Simulation summary

Crystal; Symmetry; System; Theory; Result
Ba2Y2O5; C2/m; -; MACE-MPA-0 (machine-learned potential); incompressibility 97 GPa
LiBiTi2O6; P4mm; -; GGA-PBEsol; heat of formation -2.54 eV atom⁻¹
trigonal BaSi2; P-3m1; -; MN12-SX; "mean density of states in a window of roughly ±0.2 eV centred on E_F 0.286 states/eV per atom; average band velocity magnitude at E_F 6.269 10⁵ m/s"
PdCu2; C2/m; +1.2% strain applied along the [100] axis; GGA-PBEsol; average volume per atom 12.5 Å3/atom